Computed values

Within ωB97M-V//ωB97X-D3(BJ), the gas-phase abstraction Rh(MeCp)(chd) + H → Rh(cyclo[CH2CHCHCHCHCH])(MeCp) + H2 (chd: 1,3-cyclohexadiene) (remark: this method missed its lab check on activation energies) is found to have an activation enthalpy at 298 K relative to the separated reactants on the doublet surface of 11.0 kJ/mol.
Within ωB97M-V//ωB97X-D3(BJ) (ωB97X-V for some structures), the exchange reaction MoF5(g) + SiH(CH3)3(g) → MoHF4(g) + SiF(CH3)3(g) (remark: not checked against measurements) is found to have an activation enthalpy at 298 K relative to the separated reactants on the doublet surface of 6.0 kJ/mol.
Within PBE0-D3(BJ)//ωB97X-D3(BJ), the exchange reaction Ti(CH3)Cl3(g) + BCl3(g) → TiCl4(g) + BCl2CH3(g) (remark: not checked against measurements) is found to have an enthalpy barrier at 298 K with respect to the free reactants on the singlet potential energy surface of 69.2 kJ/mol.
Within ωB97M-V//ωB97X-D3(BJ), the gas-phase protolysis TaH2Cp2I + HI → TaHCp2I2 + H2 (remark: this method missed its lab check on activation energies) is found to have an enthalpy barrier at 298 K with respect to the free reactants on the singlet potential energy surface of 28.8 kJ/mol.
Within PW6B95-D3(BJ)//ωB97X-D3(BJ), the gas-phase protolysis Rh(CH2CHCHCH2)Cp + HBr → Rh(CH2CHCHCH2)Br + CpH (remark: the same calculation in ωB97M-V missed its lab check on activation energies; the saddle lies below the separated products) is found to have an enthalpy barrier at 298 K with respect to the free reactants on the singlet potential energy surface of 74.3 kJ/mol.
Within r²SCAN-D4//ωB97X-D3(BJ), the gas-phase abstraction ScCp2Cl + SiCl3 → ScCp2 + SiCl4 (remark: the same calculation in ωB97M-V missed its lab check on activation energies; the saddle lies below the separated products) is found to have an activation enthalpy at 298 K relative to the separated reactants on the doublet surface of -52.2 kJ/mol.
the exchange reaction BBr(CH3)2(g) + Al(CH3)3(g) → B(CH3)3(g) + Al(CH3)2Br(g) was studied in PW6B95-D3(BJ)//ωB97X-D3(BJ) (remark: not checked against measurements), where its enthalpy barrier at 298 K with respect to the free reactants on the singlet potential energy surface equals -25.8 kJ/mol.
the protolytic elimination of HF from HfF4 + HBr to form HfBrF3 in the gas phase was studied in ωB97M-V//ωB97X-D3(BJ) (remark: this method missed its lab check on activation energies; the saddle lies below the separated products), where its enthalpy barrier at 298 K with respect to the free reactants on the singlet potential energy surface equals 13.0 kJ/mol.
Within r²SCAN-D4//ωB97X-D3(BJ), the protolytic elimination of HCl from BCl2NH2 + NH3 to form BCl(NH2)2 in the gas phase (remark: the same calculation in ωB97M-V missed its lab check on activation energies) is found to have an enthalpy barrier at 298 K with respect to the free reactants on the singlet potential energy surface of 24.7 kJ/mol.
the gas-phase protolysis Ir(CH2CHCHCH2)Cp + N2H4 → Ir(CH2CHCHCH2)(NH2NH) + CpH was studied in PW6B95-D3(BJ)//ωB97X-D3(BJ) (remark: the same calculation in ωB97M-V missed its lab check on activation energies; the saddle lies below the separated products), where its enthalpy barrier at 298 K with respect to the free reactants on the singlet potential energy surface equals 145.7 kJ/mol.
Within PW6B95-D3(BJ)//ωB97X-D3(BJ) (ωB97X-V for some structures), the gas-phase silylation Ni(tmeda)Cl2 + SiH2Cl2 → Ni(SiHCl2)(tmeda)Cl + HCl (tmeda: tetramethylethylenediamine) (remark: not checked against measurements) is found to have a Δ‡H at 298 K (triplet PES, referenced to separated reactants) of 118.0 kJ/mol.
the gas-phase protolysis RuCp2 + HBr → RuCpBr + CpH was studied in PBE0-D3(BJ)//ωB97X-D3(BJ) (remark: the same calculation in ωB97M-V missed its lab check on activation energies; the saddle lies below the separated products), where its enthalpy barrier at 298 K with respect to the free reactants on the singlet potential energy surface equals 121.2 kJ/mol.
the protolytic elimination of H2 from SiHCl3 + CH3CH2OH to form SiCl3OCH2CH3 in the gas phase was studied in PBE0-D3(BJ)//ωB97X-D3(BJ) (remark: the same calculation in ωB97M-V missed its lab check on activation energies), where its enthalpy barrier at 298 K with respect to the free reactants on the singlet potential energy surface equals 101.1 kJ/mol.
the gas-phase protolysis HfF4 + CH3CH(CH3)OH → Hf(CH3CH(CH3)O)F3 + HF was studied in PBE0-D3(BJ)//ωB97X-D3(BJ) (remark: the same calculation in ωB97M-V missed its lab check on activation energies; the saddle lies below the separated products), where its enthalpy barrier at 298 K with respect to the free reactants on the singlet potential energy surface equals -14.2 kJ/mol.
the gas-phase protolysis MoOCl3 + HN(CH3)2 → MoO(N(CH3)2)Cl2 + HCl was studied in PBE0-D3(BJ)//ωB97X-D3(BJ) (remark: the same calculation in ωB97M-V missed its lab check on activation energies), where its activation enthalpy at 298 K relative to the separated reactants on the doublet surface equals 6.3 kJ/mol.
the gas-phase protolysis ReCl5 + N2H4 → Re(NH2NH)Cl4 + HCl was studied in CCSD(T)//ωB97X-D3(BJ) (remark: the same calculation in ωB97M-V missed its lab check on activation energies; strong spin-orbit coupling is left out; its basis overbinds saddles with such heavy atoms, so the barrier is probably too low), where its Δ‡H at 298 K (triplet PES, referenced to separated reactants) equals -57.7 kJ/mol.
Within PW6B95-D3(BJ)//ωB97X-D3(BJ), the gas-phase addition RuOF4 + HF → Ru(OH)F5 (remark: not checked against measurements; spin-contaminated) is found to have an enthalpy barrier at 298 K with respect to the free reactants on the singlet potential energy surface of 156.5 kJ/mol.
the gas-phase oxidative addition IrH(CO)3 + Si2H6 → IrH(SiH3)2(CO)3 was studied in ωB97M-V//ωB97X-D3(BJ) (remark: this method missed its lab check on activation energies), where its enthalpy barrier at 298 K with respect to the free reactants on the singlet potential energy surface equals 14.7 kJ/mol.
the exchange reaction SiHI2CH2CH3(g) + Zn(C2H5)2(g) → SiI2(CH2CH3)2(g) + ZnH(C2H5)(g) was studied in r²SCAN-D4//ωB97X-D3(BJ) (remark: not checked against measurements), where its enthalpy barrier at 298 K with respect to the free reactants on the singlet potential energy surface equals 92.0 kJ/mol.
the protolytic cleavage of a ligand from SnCl4 by (CH3)2NNH2 yielding Sn(CH3N(CH3)NH)Cl3 and HCl in the gas phase was studied in PBE0-D3(BJ)//ωB97X-D3(BJ) (remark: the same calculation in ωB97M-V missed its lab check on activation energies; the saddle lies below the separated products), where its enthalpy barrier at 298 K with respect to the free reactants on the singlet potential energy surface equals 39.2 kJ/mol.